At the r2SCAN level, an O atom (bonded to 2 In and 2 Zn; 3.48 Å from the defect) at interstitial H (charge -1; as a hydroxyl; nearest metals Ga at 2.5 Å, Zn at 2.6 Å, Zn at 2.7 Å, In at 2.7 Å and Zn at 2.8 Å) in a-InGaZnO$_{4}$ (cooling rate 270 K/ps) (remark: such values missed their lab check; a learned potential made the glass; it may ionize in a larger cell; metals trap two of the electrons, and in HSE06 such forms are almost never as stable as charge +1; includes a lasting rearrangement of the glass) shows a C_Q(¹⁷O) of 2.07 MHz and an asymmetry parameter of the nuclear quadrupole interaction of 0.86.
According to r2SCAN, polar o-Hf$_{0.5}$Zr$_{0.5}$O$_{2}$ with 12.5% of the cations replaced by Fe and 3.12% of the O sites left vacant as compensation (zero external stress, one Hf$_{14}$Zr$_{14}$Fe$_{4}$O$_{62}$ SQS supercell, one domain, index 1 for the long axis and 3 for the polar axis, pointing along P relative to fluorite) (remark: not checked against measurements) has a piezoelectric coefficient e$_{33}$ of -1.42 C/m², a piezoelectric coefficient e$_{31}$ of -1.92 C/m², a piezoelectric coefficient e$_{32}$ of -1.60 C/m², a piezoelectric coefficient e$_{15}$ of -0.21 C/m² and a piezoelectric coefficient e$_{24}$ of 0.44 C/m².
At the HSE06 level, platinum substituting for silicon in quartz (SiO$_{2}$) (space group P3$_{2}$21, No. 154) (spin magnetic moments of 2 and 1 μB in charge states 0 and -1, respectively) shows a ΔQ (0/-1) of 4.70 amu^½ Å and a ΔR$_{max}$ between charge states 0 and -1 of 0.65 Å.
At the transition-state theory on ωB97M-V//r2SCAN+rVV10 level, the etch step *OH + *OH → *O + H2O(g) (H2O forming from OH and a neighbouring OH; once the site has reacted with 2 HBr) on clean m-HfO$_{2}$(001) (periodic surface cell, 1.06 nm² in area) (remark: not checked against measurements; the initial surface may have a lower form; the products lie above the transition state; the surface is metastable, as it has a lower form) shows a log10[k(25 °C)/s⁻¹] for crossing the barrier of -11.4, a log10[k(250 °C)/s⁻¹] for crossing the barrier of -0.9 and a log10[k(600 °C)/s⁻¹] for crossing the barrier of 4.6.
According to PBEsol on r2SCAN geometries, a neutral carbon vacancy in hexagonal MoC (space group P$\bar{6}$m2, No. 187) (remark: not checked against measurements) has a formation energy referenced to diamond of 2.12 eV.
According to r2SCAN+rVV10, a full inhibitor layer of acetic acid (bound by AcOH → C2H3O* + O* + ½ H2) on bare molybdenum(110) (1.54 nm² surface unit cell, packing density 3.9 molecules/nm²) (remark: the first product reacted further) has a Φ of 3.94 eV.
At the HSE06 level, a substitutional nitrogen impurity next to a substitutional germanium impurity in Si (charge 0, spin 1/2, about C3v symmetry, nucleus: Si with 4 Si at 2.35 to 2.36 Å, 7.8 Å from the atom with the most spin, mean of 3 alike) (remark: sensitive to the k-mesh; rough, as it's sensitive to the k-mesh; the isotropic part lacks core polarization) shows an eigenvalue of A(²⁹Si) closest to zero of -4.38 MHz, a middle principal silicon-29 HFC value by magnitude of -4.42 MHz and a largest-magnitude principal component of A(²⁹Si) of -4.98 MHz.
According to rev-vdW-DF2, an ordered monolayer of the phosphonic acid C2H7O3P (R-PO(OH)2 → RPO3H* + ½ H2, R = ethyl) on bare TiN(100) (4.48 molecules per nm², 2 per cell) has an average number of bonds formed with the substrate of 2 per molecule and an average distance from the adsorbate's O to the surface Ti atoms it is bonded to of 2.07 Å.
At the HSE06 level, tungsten in an interstitial position in 4H-SiC (space group P6$_{3}$mc, No. 186) (ground-state structure at each charge state q) (remark: not checked against measurements) shows a relaxation volume of the defect with charge +2, electron chemical potential at the VBM of 15.4 Å3, a trace of the relaxation volume tensor for q = +2, E$_{F}$ at the CBM of 16.1 Å3, a biaxial strain coefficient of the formation energy ((001) plane, tensile strain positive) in charge state +2, Fermi energy at the valence-band maximum of -464 meV/%, a rate of change of the formation energy with uniaxial-stress tensile strain along [100], q = +2, Fermi energy at the valence band edge, lowest value over orientations of -191 meV/% and a strain coefficient of the formation energy (tension positive) for uniaxial loading along [100] with free lateral relaxation, most positive over orientations, charge +2, Fermi level at E$_{V}$ of -180 meV/%.
According to scalar-relativistic r2SCAN, a two-atom system of uncharged Ca and Cr in free space (μ < 0 if Cr is δ−, lowest-energy electronic solution found) has an electric dipole moment at an internuclear distance of 0.5 Å of -2.65 D, an electric dipole moment at an internuclear distance of 0.6 Å of 1.59 D, an electric dipole moment at an internuclear distance of 0.7 Å of 2.13 D, an electric dipole moment at an internuclear distance of 0.8 Å of 1.49 D, an electric dipole moment at an internuclear distance of 0.9 Å of 0.91 D and an electric dipole moment at an internuclear distance of 1 Å of 1.03 D.
According to r2SCAN, polar orthorhombic (Pca21) ZrO2 with Sc on 12.5% of the cation sites and F on 6.25% of the anion sites (stress-free, one quasi-random Zr28Sc4O60F4 cell, uniform polarization reversal with oxygen crossing the cation planes, through Pbcm) (remark: the same calculation in r2SCAN+rVV10 missed its lab check; real films switch at far lower fields) has an intrinsic E$_{c}$ from the steepest slope of the path (forward) of 13.5 MV/cm and an intrinsic coercive field for backward switching, from the steepest slope of the energy path of 13.5 MV/cm.
At the RPBE on r2SCAN+rVV10 geometries level, lone Rh atom on a substrate-free pristine 1H-MoTe$_{2}$ single layer (remark: not checked against measurements; a trap on the path costs more to leave) shows a ΔE‡ for passage through the sheet, relative to the landing site of 0.90 eV.
At the ωB97X-D3(BJ) level, the activated complex of the gas-phase reaction in which Si$_{2}$Cl$_{6}$ silylates RhCl(CO)$_{2}$ to yield Rh(SiCl$_{3}$)(CO)$_{2}$ and SiCl$_{4}$ (S = 0 pathway, step 2 of 2) shows a magnitude of ν$_{imag}$ of 67 cm^-1, a d(Rh–Si) of the additional bond between the reactants of 2.67 Å, a Mayer bond order for the additional inter-reactant Rh-Si bond of 0.37 and a Hirshfeld charge of the first reactant fragment of 0.16 e.
At the r2SCAN on an unrelaxed geometry taken from a crystal level, gaseous Fe(tBu-amd)2 (from the crystal with space group Aea2, 2 formula units per primitive cell) shows an energy of the S = 1 state relative to the S = 2 state of 84 kJ/mol and an energy of the S = 0 state relative to the S = 2 state of 234 kJ/mol.
At the harmonic transition-state theory on optB88-vdW//rev-vdW-DF2 level, the decomposition of surface-bound SiH$_{3}$CH$_{2}$CHCH$_{2}$ to surface-bound CH$_{2}$CHCH$_{2}$ and SiH$_{3}$ on silicon-terminated NiSi$_{2}$(111) (remark: the same calculation in rev-vdW-DF2 missed its lab check on barriers) shows a log10 k$_{fwd}$ (s⁻¹) at 200 °C of 1.2, a log10 k$_{fwd}$ (s⁻¹) at 300 °C of 3.3, a log10 k$_{fwd}$ (s⁻¹) at 400 °C of 4.8, a log10 of the reverse rate constant in s⁻¹ at 300 °C, per site at unit coverages of -0.5 and a log10 of the reactive sticking coefficient at 300 °C of -5.7.
At the transition-state theory on optB88-vdW//r2SCAN+rVV10 level, the reaction O-H* + AlMe2(OiPr) → O-AlMe2* + iPrOH (AlMe2(OiPr) = isopropoxodimethylaluminium) at a full inhibitor layer of bis(dimethylamino)dimethylsilane (bound by SiMe2(NMe2)2 + H* → SiC4H12N* + C2H7N; 1.8 per nm²) on amorphous Al$_{2}$O$_{3}$ with 7.2 OH/nm² (10 Pa gas pressure, 1.11 nm² cell) (remark: not checked against measurements; one patch of a glass that a learned potential made; the slab has a lower form; with estimated vibrations) shows a log k (base 10, k in s⁻¹) for the surface reaction from the adsorbed state at 250 °C of 0.4.